Calculated properties

crystal; case; functional; remark; shortest bond from adsorbate N to surface La [Å]; largest change in N-H bond length on adsorption [Å]
NH3 adsorbed on fluorinated hexagonal La2O3(0001), with 15.0 F per nm²; coverage 0.83 per nm², intact; r²SCAN+rVV10; "one of several forms of this termination; the surface is metastable, as it has a lower form"; 2.67; 0.001